Calculated properties

gaseous SiCl2BrI, name: bromodichloroiodosilane / binary-encounter-Bethe (BEB) theory on G0W0 levels//ωB97X-D3(BJ) (remark: not checked against measurements) / σ_ion (total, electron impact, 100 eV): 17.4 Å² / σ_ion (total, electron impact, 200 eV): 13.0 Å² / σ_ion (total, electron impact, 500 eV): 7.26 Å² / σ_ion (total, electron impact, 1000 eV): 4.31 Å²
gaseous ZrF4(thf), name: tetrafluoro(tetrahydrofuran)zirconium / binary-encounter-Bethe (BEB) theory on G0W0 levels//ωB97X-D3(BJ) (remark: not checked against measurements) / σ_ion (total, electron impact, 100 eV): 20.1 Å² / σ_ion (total, electron impact, 200 eV): 17.3 Å² / σ_ion (total, electron impact, 500 eV): 10.9 Å² / σ_ion (total, electron impact, 1000 eV): 6.81 Å²
gaseous GeH3(iBu), name: isobutylgermane / binary-encounter-Bethe (BEB) theory on G0W0 levels//ωB97X-D3(BJ) (remark: not checked against measurements) / σ_ion (total, electron impact, 100 eV): 15.8 Å² / σ_ion (total, electron impact, 200 eV): 12.1 Å² / σ_ion (total, electron impact, 500 eV): 6.95 Å² / σ_ion (total, electron impact, 1000 eV): 4.16 Å²
gaseous PbOF, name: fluorooxolead / binary-encounter-Bethe (BEB) theory on G0W0 levels//ωB97X-D3(BJ) (remark: not checked against measurements; too low, as an outer core shell is left out) / σ_ion (total, electron impact, 100 eV): 6.57 Å² / σ_ion (total, electron impact, 200 eV): 5.50 Å² / σ_ion (total, electron impact, 500 eV): 3.39 Å² / σ_ion (total, electron impact, 1000 eV): 2.09 Å²
gaseous GaH3(SMe2), name: (dimethyl sulfide)trihydridogallium / binary-encounter-Bethe (BEB) theory on G0W0 levels//ωB97X-D3(BJ) (remark: not checked against measurements) / σ_ion (total, electron impact, 100 eV): 13.9 Å² / σ_ion (total, electron impact, 200 eV): 11.0 Å² / σ_ion (total, electron impact, 500 eV): 6.54 Å² / σ_ion (total, electron impact, 1000 eV): 4.03 Å²
gaseous InCl2(OEt), name: dichloro(ethoxo)indium / binary-encounter-Bethe (BEB) theory on G0W0 levels//ωB97X-D3(BJ) (remark: not checked against measurements) / σ_ion (total, electron impact, 100 eV): 17.6 Å² / σ_ion (total, electron impact, 200 eV): 14.2 Å² / σ_ion (total, electron impact, 500 eV): 8.56 Å² / σ_ion (total, electron impact, 1000 eV): 5.24 Å²
gaseous BeMe2, name: dimethylberyllium / binary-encounter-Bethe (BEB) theory on G0W0 levels//ωB97X-D3(BJ) (remark: not checked against measurements) / σ_ion (total, electron impact, 100 eV): 8.18 Å² / σ_ion (total, electron impact, 200 eV): 6.30 Å² / σ_ion (total, electron impact, 500 eV): 3.61 Å² / σ_ion (total, electron impact, 1000 eV): 2.17 Å²